V3N [P6322, #182], same cell size and shape as Co3N
functional: PBEsol+DMFT
maximum dynamically screened moment of a d shell in the paramagnetic state: 0.168 μ_B
largest instantaneous d-electron local moment: 1.791 μ_B
QP mass enhancement: 1.237

6H-Ba3SrTa2O9
functional: DD-PBE0+SOC
calculated bandgap: 6.63 eV